PET-OMAD-S (machine-learned potential) predicts that AgIn4 [I4/m] has a bulk modulus K of 50 GPa.